DFT results

monoclinic (P21/c) ZrO2 with Ge on 12.5% of the cation sites, with the dopants filling adjacent cation planes in turn, normal to the polar phase's b axis, stress-free, Zr28Ge4O64 cell by HSE06 (remark: not checked against measurements) → calculated Eg (counting any defect levels) 5.40 eV
perovskite compound SrSnO3, (111) epilayer with -2% biaxial strain, sp. gr. P21/c by DD-PBE0 on r2SCAN+rVV10 geometries (remark: not checked against measurements) → calculated Eg 4.45 eV
Hf-substituted α-PbO2-type TiO2 (6 Hf_Ti per 8 f.u.), one quasi-random cell, stress-free, space group Pc by HSE06 on r2SCAN+rVV10 geometries (remark: not checked against measurements; the α-PbO2-type cell's phonons weren't tested) → calculated Eg 5.13 eV
Cr-substituted wurtzite AlN (16.7% cation-site substitution), fully relaxed, single Al40Cr8N48 SQS by PBEsol (remark: the same calculation in HSE06 missed its lab check) → calculated Eg (counting any defect levels) 0.00 eV
Hf0.5Zr0.5O2 in the tetragonal P42/nmc structure with Al replacing 12.5% of the cations, charge-balanced by vacancies on 3.12% of the O sites, in-plane lattice fixed to the polar phase's (111) plane at 0% biaxial strain, most stable orientation of this phase, one Hf14Zr14Al4O62 special quasirandom structure by HSE06 on r2SCAN+rVV10 geometries (remark: not checked against measurements; the tetragonal cell is distorted, and is tetragonal only on average) → calculated Eg (counting any defect levels) 5.46 eV
Gd-doped layered hexagonal AlN (41.7% of cation sites, layers held flat), fully relaxed, single Al28Gd20N48 SQS by HSE06 on r2SCAN+rVV10 geometries (remark: this method missed its lab check; 4f levels left out) → calculated Eg (counting any defect levels) 2.03 eV
monoclinic P21/c Hf0.5Zr0.5O2 with uncompensated V_O on 1.56% of the O sites, fully relaxed, single Hf16Zr16O63 SQS by HSE06 (remark: not checked against measurements) → calculated Eg (counting any defect levels) 2.40 eV
HfO2 in the tetragonal P42/nmc structure with La replacing 6.25% of the cations, charge-balanced by vacancies on 1.56% of the O sites, in-plane lattice fixed to the polar phase's (111) plane at -3% biaxial strain, most stable orientation of this phase, one Hf30La2O63 special quasirandom structure by HSE06 on r2SCAN+rVV10 geometries (remark: not checked against measurements; the tetragonal cell is distorted, and is tetragonal only on average) → calculated Eg (counting any defect levels) 5.91 eV
m-phase HfO2 (P21/c), Sn dopant at 3.12% of cation sites, non-charge-compensated O vacancies at 3.12% of O sites, fully relaxed, single Hf31SnO62 SQS by HSE06 on r2SCAN+rVV10 geometries (remark: not checked against measurements) → calculated Eg (counting any defect levels) 2.65 eV
polar orthorhombic (Pca21) HfO2 with Zr on 25% of the cation sites, with the dopants filling adjacent cation planes in turn, normal to the polar phase's b axis, stress-free, Hf24Zr8O64 cell, uniform polarization reversal with oxygen crossing the cation planes, through Pbcm by HSE06 on r2SCAN+rVV10 geometries → calculated Eg (at the transition state) 5.74 eV
wurtzite-structure Al0.75Sc0.25N containing 8.33 at.% zinc and 8.33 at.% silicon relative to total cations, fully relaxed, single Al28Sc12Si4Zn4N48 SQS by r2SCAN (remark: the same calculation in HSE06 missed its lab check) → calculated Eg (counting any defect levels) 2.84 eV
antipolar orthorhombic (Pbca) Hf0.5Zr0.5O2 with La on 6.25% of the cation sites and compensating vacancies on 1.56% of the O sites, clamped to the polar phase's (001) plane at -3% biaxial strain, in its own lowest orientation, one quasi-random Hf15Zr15La2O63 cell by r2SCAN+rVV10 (remark: not checked against measurements) → calculated Eg (counting any defect levels) 4.10 eV
Ga-substituted wurtzite Al0.67Sc0.33N (16.7% cation-site substitution), film orientation (0001), 0% biaxial strain, Al24Sc16Ga8N48 simulation cell, one quasi-random structure by PBEsol (remark: the same calculation in HSE06 missed its lab check) → calculated Eg (counting any defect levels) 3.23 eV
(111) MgO/BeO superlattice in the rock-salt structure, 4 cation planes alternating with 2, P1 cell under zero external stress by HSE06 on r2SCAN+rVV10 geometries (remark: not checked against measurements; the rock-salt cell is partly reconstructed; functionals give different space groups) → calculated Eg 6.10 eV
6.25 cat.% Sr-doped monoclinic (P21/c) HfO2 with charge-compensating vacancies on 3.12% of the oxygen sites and the dopants filling consecutive cation planes perpendicular to the c axis of the polar phase, Hf30Sr2O62 cell at its equilibrium lattice parameters by HSE06 (remark: not checked against measurements) → calculated Eg (counting any defect levels) 5.57 eV
AlN in the flat-layer P6_3/mmc-type hexagonal structure (planarity imposed), with Ca on 8.33% and Si on 8.33% of cation sites, epitaxially strained to the (0001) plane of the wurtzite phase at -1% biaxial strain, single Al40Ca4Si4N48 SQS by HSE06 on r2SCAN+rVV10 geometries (remark: this method missed its lab check) → calculated Eg (counting any defect levels) 4.27 eV